Simulation summary

Tl3ClBr2 (P-6m2)
functional: DFT-PBE
incompressibility: 17 GPa

orthorhombic AlVB4 (Pmmm, #47)
functional: MACE-MPA-0 (machine-learned potential)
incompressibility: 295 GPa